Computed values

With r2SCAN, we obtain for Cu$_{2}$GeSe$_{2}$S in Cmc2$_{1}$ an E$_{f}$ of -0.31 eV atom⁻¹.
Calculations on lithium thulium oxide in Pnma with r2SCAN yield an energy spacing of the two uppermost valence bands of 0.00 eV.